Calculated properties

Compound & Symmetry & Functional & E_f [eV/atom] & expt. \\
\hline
MoSrBa2O6 & Fm-3m & DFT (PBE) & -2.60 & - \\
Co2Fe4Mn3Si3 & Imm2 & DFT (PBE) & -0.35 & - \\
rock-salt tin(II) telluride & - & HSEsol & -0.28 & formation enthalpy -61.2 kJ/mol (NaCl structure (B1), 298 K) \\
AlZnBa & Imm2 & r2SCAN meta-GGA & -0.23 & - \\
ThS2 & P-62m & r2SCAN meta-GGA & -2.29 & ThS2 (orthorhombic, Pnma): formation enthalpy -627.6 kJ/mol, or -2.168 eV/atom (298 K) \\
CsVF3 & P63/mmc & HSE06 hybrid DFT & -3.09 & - \\
calcite-type VBO3 & R-3c & r2SCAN+U+rVV10 & -2.64 & - \\
sodium metaphosphate & R32 & r2SCAN meta-GGA & -2.33 & NaPO3 (phase not stated): formation enthalpy -288.6 kcal/mol (298 K) \\
AuNa2KO2 & Pnnm & DFT (PBE) & -1.09 & - \\
NiMn2Cl6 & P2/m & r2SCAN+U & -1.42 & - \\
TiNa4S4 & I-42m & r2SCANh & -1.43 & - \\
VNiLiF7 & C2221 & r2SCAN+U & -2.82 & - \\
Cs3SbS2F4 & P3m1 & r2SCAN+rVV10 & -2.14 & - \\
KCaO7 & C2 & r2SCAN meta-GGA & -0.97 & - \\
Tc3Re5Zr4 & P-6m2 & r2SCAN meta-GGA & -0.39 & - \\
arsenic(III) sulfide & Cm & r2SCAN+rVV10 & -0.14 & As2S3 (orpiment, P21/c): formation enthalpy -96.2 kJ/mol (298.15 K) \\
sodium sulphate & I-42d & DFT (PBE) & -1.78 & Na2SO4 (α, rhombic, Fddd): formation enthalpy -1388 kJ/mol (298 K) \\
Ga7Ni3 & Im-3m & r2SCAN meta-GGA & -0.31 & - \\
Ba4Nb4O11 & P4/mmm & r2SCAN meta-GGA & -2.96 & - \\
BaCsBr3 & Pnma & r2SCAN meta-GGA & -2.31 & - \\
thorium selenite & C2/m & r2SCAN+rVV10 & -1.92 & - \\
NiBO3 & R-3 & r2SCAN+rVV10 & -1.82 & - \\
ZnTbRbTe3 & Cmcm & r2SCAN meta-GGA & -1.30 & - \\
SnS4 & P1 & r2SCAN+rVV10 & -0.29 & - \\